Computed values

HISS gives Ba_Sr in Sr2CaAl9 (space group R-3m) (1/8 substitution) a D(E) averaged from about 0.4 eV below to about 0.4 eV above EF of 0.324 states/eV per atom.

SCAN predicts that In3LaY2Ga3 (space group Amm2) has a D(E) averaged from about 0.4 eV below to about 0.4 eV above EF of 0.532 states/eV per atom.

HSE06 gives Se_S (q = 0) (site 2 of 3) in a sheet of NbWS3Se (supercell of 36 atoms) (remark: doubtful: the cells may be in different spin or electronic states, so their differences needn't come from the stated change) a D(E) averaged from about 0.4 eV below to about 0.4 eV above EF of 0.274 states/eV per atom.

WC predicts that Au_Pt in SrCaPtAl (space group R3m) (Au doping level: 25%) has a D(E) averaged from about 0.4 eV below to about 0.4 eV above EF of 0.771 states/eV per atom.